First-principles data

adsorbate-free Ru (0001) facet, Si atom (bonded to 3 Ru of the surface) of intact adsorbed SiH3, surface coverage 0.99 nm⁻² by r2SCAN ΔSCF on r2SCAN+rVV10 geometries (remark: not checked against measurements; at best metastable, as a reacted form is lower) → EB(Si 2p3/2) + Φ(adsorbate-free surface) − EB(Si 2p3/2 of Si bonded to 4 H in gas-phase SiH4) -2.96 eV, Si 2p3/2 BE shift due to initial-state effects, relative to Si with bonds to 4 H in SiH4 vapor, with the adsorbate-free surface's WF added 1.30 eV, core-hole relaxation component of the silicon 2p3/2 binding energy shift relative to Si bonded to 4 H in an isolated SiH4 molecule, vacuum-aligned by adding the work function of the adsorbate-free slab -4.26 eV